IrO$_{3}$Sr$_{2}$ (No. 71), in the unit cell of Ba$_{2}$IrO$_{3}$ | r²SCAN | lowest optical phonon at the zone centre (negative if imaginary) 57.88 cm⁻¹
Li$_{2}$RbSb (No. 225) | HSE12 | lowest optical phonon at the zone centre (negative if imaginary) 93.33 cm⁻¹
Co$_{2}$Si$_{6}$W (No. 21) | SevenNet-0 (machine-learned potential) | lowest optical phonon at the zone centre (negative if imaginary) -116.7 cm⁻¹
Ga3N2As (P3m1) | PET-MAD-S 1.6 (machine-learned potential) | lowest optical phonon at the zone centre (negative if imaginary) 39.27 cm⁻¹
CoHgC4N4Se3S (P1), on the lattice of CdHgC4N4Se3S | PBEsol | lowest optical phonon at the zone centre (negative if imaginary) 34.12 cm⁻¹
OSSb (No. 139), uniaxial strain ∥ [110]: +2% | AM05 | lowest optical phonon at the zone centre (negative if imaginary) 10.66 cm⁻¹
S$_{6}$SnTaZr (No. 156) | rVV10 | lowest optical phonon at the zone centre (negative if imaginary) 23.36 cm⁻¹
AlO$_{4}$W (No. 65), -4.5% strain along [001], no Poisson relaxation | r²SCAN | lowest optical phonon at the zone centre (negative if imaginary) 126.2 cm⁻¹
Ca3Zn3S5Se (P3m1) | r²SCAN | lowest optical phonon at the zone centre (negative if imaginary) -25.17 cm⁻¹ | mean electronic relative permittivity 4.572 | long-wavelength refractive index (mean over directions) 2.138 | birefringence (extraordinary less ordinary index) -0.096
AlFO$_{4}$Sr$_{3}$ (No. 140) | r²SCAN | lowest optical phonon at the zone centre (negative if imaginary) 74.57 cm⁻¹ | mean electronic relative permittivity 3.193 | long-wavelength refractive index (mean over directions) 1.787 | birefringence (extraordinary less ordinary index) -0.007
AgAuS (P21/m), +2% biaxial strain in the (100) plane | r²SCAN+D3(BJ) | lowest optical phonon at the zone centre (negative if imaginary) 12.84 cm⁻¹
ClSbSe (No. 12) | r²SCAN+D3(BJ) | lowest optical phonon at the zone centre (negative if imaginary) 23.52 cm⁻¹
AgBrI$_{2}$K$_{2}$ (No. 71) | PET-OMat-S (machine-learned potential) | lowest optical phonon at the zone centre (negative if imaginary) -50.41 cm⁻¹
CdMgTe$_{4}$Zn$_{2}$ (No. 115) | PBEsol | lowest optical phonon at the zone centre (negative if imaginary) 35.46 cm⁻¹
Ti3MoSi2 (Cmmm) | PBEsol | lowest optical phonon at the zone centre (negative if imaginary) 163.2 cm⁻¹ | electron-phonon coupling constant λ 0.596 | electrons' mean free path at 300 K 2.444 nm
CGe$_{6}$Sn (No. 156), uniaxial strain ∥ [0001]: +0.75% | r²SCAN | lowest optical phonon at the zone centre (negative if imaginary) 45.70 cm⁻¹
NbSiY (No. 129) | HSE06 | lowest optical phonon at the zone centre (negative if imaginary) 126.7 cm⁻¹
Se$_{3}$TeZn$_{4}$ (No. 8) | PBEsol | lowest optical phonon at the zone centre (negative if imaginary) 45.20 cm⁻¹
KLiO$_{4}$S (No. 216) | vdW-DF2 | lowest optical phonon at the zone centre (negative if imaginary) -129.8 cm⁻¹
BiCsF$_{4}$ (No. 123) | PBEsol (remark: doubtful: two programs disagree under PBEsol) | lowest optical phonon at the zone centre (negative if imaginary) 32.71 cm⁻¹
MoV$_{6}$ (No. 148), -1.5% isotropic strain within the (0001) plane | PBEsol | lowest optical phonon at the zone centre (negative if imaginary) 158.3 cm⁻¹
MgCa2F6 (P-31m) | PBEsol | lowest optical phonon at the zone centre (negative if imaginary) -63.75 cm⁻¹ | mean electronic relative permittivity 2.184 | long-wavelength refractive index (mean over directions) 1.478 | birefringence (extraordinary less ordinary index) -0.045
Cu$_{4}$Pt (No. 87) | r²SCAN | lowest optical phonon at the zone centre (negative if imaginary) 132.0 cm⁻¹
LiP$_{3}$Si$_{2}$ (No. 44), sheared by +1.5% between the [001] and [100] axes | r²SCAN | lowest optical phonon at the zone centre (negative if imaginary) 100.1 cm⁻¹
GeHfMg$_{4}$O$_{8}$ (No. 216) | PET-OMat-S (machine-learned potential) | lowest optical phonon at the zone centre (negative if imaginary) 83.70 cm⁻¹
Mg$_{4}$RbSb$_{3}$ (No. 123), at 4 GPa | r²SCAN | lowest optical phonon at the zone centre (negative if imaginary) 65.90 cm⁻¹
CaFO$_{4}$Ru (No. 12) | SevenNet-l3i5 (machine-learned potential) | lowest optical phonon at the zone centre (negative if imaginary) -43.85 cm⁻¹
Cs$_{2}$H$_{6}$InNa (No. 225), at 1.5 GPa | r²SCAN | lowest optical phonon at the zone centre (negative if imaginary) 81.09 cm⁻¹ | mean electronic relative permittivity 3.712 | long-wavelength refractive index (mean over directions) 1.927 | birefringence (extraordinary less ordinary index) 0.000
MoN$_{3}$Ti$_{2}$Zr$_{6}$ (No. 12), uniaxial strain ∥ [010]: -2% | PET-MAD-S 1.6 (machine-learned potential) | lowest optical phonon at the zone centre (negative if imaginary) 83.56 cm⁻¹
half-Heusler PdSnZr, +2% isotropic strain within the (111) plane | r²SCAN | lowest optical phonon at the zone centre (negative if imaginary) 163.2 cm⁻¹
Ti3AgN (P63/mmc) | PET-OMat-S (machine-learned potential) | lowest optical phonon at the zone centre (negative if imaginary) 42.06 cm⁻¹
LiSbS2 (Pnma) | SevenNet-0+D3(BJ) (machine-learned potential) | lowest optical phonon at the zone centre (negative if imaginary) 17.24 cm⁻¹